First-principles data

When Si substituting for Pd (site 2 of 2) in D022 NbPd3 (I4/mmm) (1 in 27) is calculated with r2SCAN, the density of states within about 0.4 eV of the Fermi level is 0.549 states/eV per atom. When PtPd3Bi8 (R-3) is calculated with HISS, the density of states within about 0.4 eV of the Fermi level is 0.341 states/eV per atom. When TiSnNbS6 (Cm) is calculated with r²SCAN+D3(BJ), the density of states within about 0.4 eV of the Fermi level is 0.345 states/eV per atom. We ran r²SCAN+SOC on HfZrAsP (P-6m2) and found that its density of states within about 0.4 eV of the Fermi level is 0.273 states/eV per atom. We ran vdW-DF2 on CaIrIn4 (Pmma) and found that its density of states within about 0.4 eV of the Fermi level is 0.376 states/eV per atom. When Cl substituting for N in Mn6CN2 (P-31m) (on 1 of 6 sublattice sites) is calculated with r²SCAN+rVV10, the density of states within about 0.4 eV of the Fermi level is 0.566 states/eV per atom, the spin polarisation near the Fermi level is -14.46 %, the net spin moment of the cell is 51.32 μB and the largest spin moment on one atom is 2.881 μB. We ran LDA on TiClI2 (Ama2) and found that its density of states within about 0.4 eV of the Fermi level is 1.034 states/eV per atom, its spin polarisation near the Fermi level is 35.77 % and its largest spin moment on one atom is 0.303 μB. We ran PBEsol on Ag substituting for Au in Pd3AuBi6Sb2 (R-3) (on 1 of 4 sublattice sites) and found that its density of states within about 0.4 eV of the Fermi level is 0.444 states/eV per atom. When SrCd2Ge2 (I4/mmm) is calculated with r²SCAN+SOC, the density of states within about 0.4 eV of the Fermi level is 0.329 states/eV per atom. When a neutral Y vacancy (next to 2 P and 3 S) in Y8P3S4 (C2/m) (supercell of 30 atoms) is calculated with LDA, the density of states within about 0.4 eV of the Fermi level is 0.378 states/eV per atom. We ran r2SCAN on Pb substituting for Si in CaCu6Si2 (P4/mmm) (on 1 of 8 sublattice sites) and found that its density of states within about 0.4 eV of the Fermi level is 0.281 states/eV per atom. When N substituting for C (site 4 of 4) in Hf5Ta2C7 (C2/m) (on 1 of 21 sublattice sites) is calculated with PBEsol, the density of states within about 0.4 eV of the Fermi level is 0.231 states/eV per atom. We ran HSE06 on MgTi4N5 (Immm) and found that its density of states within about 0.4 eV of the Fermi level is 0.240 states/eV per atom. We ran PBEsol on a neutral La vacancy (8-fold site) in Mg3La4Zn (P4/mmm) (supercell of 32 atoms) and found that its density of states within about 0.4 eV of the Fermi level is 1.068 states/eV per atom. When Zr substituting for Sr (next to 7 Zn) in Sr4MgZn3 (Pmm2) (on 1 of 16 sublattice sites) is calculated with PBEsol, the density of states within about 0.4 eV of the Fermi level is 0.904 states/eV per atom. When P substituting for Si (site 4 of 5) in Mo3Si5C8 (R3m) (x_P = 20%) is calculated with TPSS, the density of states within about 0.4 eV of the Fermi level is 0.434 states/eV per atom.